[HSE] SnCoSi (space group P2₁/m, monoclinic): theoretical band gap = 0.00 eV
[WC] Zr₃CN₂ (space group P-62m, hexagonal) (remark: doubtful: it includes the strain energy of another functional's geometry): heat of formation = -1.11 eV per atom
[r²SCAN] fct iron platinum, +3% [100] uniaxial strain, lateral dimensions fixed: frequency of the lowest Γ-point optical mode (negative values denote imaginary frequencies) = 150.2 cm⁻¹
[PBE0] Fr2PI4Br (space group I4mm): theoretical band gap = 3.40 eV
[HSEsol] VCr (space group C2/c): mean density of states in a window of roughly ±0.4 eV centred on E_F = 0.542 states/eV per atom
[GGA-PBEsol] AuAsS (space group Pnma): volume = 22.3 A^3/atom
[HSE] K2NaTaO8 (space group I-42m): theoretical band gap = 5.29 eV
[GGA-PBEsol] IrTi₂Si₃ (space group P4/mmm, tetragonal): theoretical band gap = 0.00 eV
[PET-OMat-S (machine-learned potential)] Al₉Nb₂Ti (space group Fmmm, orthorhombic): volume = 16.0 A^3/atom
[SevenNet-l3i5 (machine-learned potential)] SmTlSe2 (space group R-3m) (remark: without LO-TO splitting): highest phonon wavenumber at q = 0 (without LO–TO splitting) = 149 cm⁻¹
[GGA-PBEsol] Ca2CdZnSe4 (space group Amm2): speed of sound (shear waves, polycrystal) = 1.077 km/s, Debye characteristic temperature from elastic data = 118.3 K
[SevenNet-l3i5 (machine-learned potential)] GaBeB (space group F-43m, cubic): Hill-averaged shear modulus G_H = 29.04 GPa, E_VRH = 83.17 GPa, elastic tensor component C11 = 318.9 GPa, elastic tensor component C12 = 147.2 GPa, elastic tensor component C44 = 11.12 GPa, Poisson's ratio from the Hill-averaged bulk and shear moduli = 0.432
[PBEsol+DMFT] NiCrBaAs₂ (space group I-4m2, tetragonal), +3.6% (100) biaxial strain, out-of-plane dimension fixed: largest persistent d-electron local moment in the paramagnet = 2.624 μ_B, max. d-shell μ_inst = 3.193 μ_B
[rVV10] Ge₅SnS₅Te (space group P3m1, trigonal) (remark: doubtful: the gap is so narrow that the bands may be crossed or inverted): theoretical smallest direct gap = 0.744 eV
[GGA-PBEsol] Ba3CaS4 (space group P4/mmm): heat of formation = -2.11 eV per atom
[HSE] lead sulfide (space group P2₁/m, monoclinic), at 1.5 gigapascals: theoretical band gap = 1.14 eV; vs lab value: PbS (Fm-3m) at ambient pressure: band gap 0.42 eV (300 K)
[optB86b-vdW] Cu₃AgPd₂ (space group P4/mmm, tetragonal): heat of formation = -0.07 eV per atom
[GGA-PBEsol] Ga2AlNP2 (space group I-4m2), -3.6% biaxial strain in the (001) plane: volume = 16.3 A^3/atom
[vdW-DF2] Pb₃MgS₂Se₂ (space group Pmm2, orthorhombic): volume = 29.2 A^3/atom
[r²SCAN] LuCaNaF₆ (space group P3, trigonal): m_e* = 0.55 mₑ
[GGA-PBEsol] AuYSe₂ (space group C2/m, monoclinic): volume = 29.5 A^3/atom
[GGA-PBEsol] Ca₂SrN₂ (space group P-3m1, trigonal): m_e* = 0.26 mₑ
[GGA-PBEsol] orthorhombic cesium tin bromide (space group Pnma, orthorhombic): volume = 35.8 A^3/atom
[r²SCAN] Al₃Ga₂As₃Sb₂ (space group Imm2, orthorhombic), +3% isotropic strain within the (001) plane: volume = 26.1 A^3/atom